TaHCl4 + H2 → TaH2Cl3 + HCl (gas-phase protonolysis) / ωB97X-D3(BJ) / ΔS‡(298 K, 1 bar) relative to separated reactants on the singlet surface: -109.4 J/(mol K) / zero-point energy of the singlet transition state relative to the separated reactants: 8.4 kJ/mol
RhH(CO)3 + N2O → RhH(O)(CO)3 + N2 (O transfer, gas phase) / ωB97X-D3(BJ) / ΔS‡(298 K, 1 bar) relative to separated reactants on the singlet surface: -118.1 J/(mol K) / zero-point energy of the singlet transition state relative to the separated reactants: -8.0 kJ/mol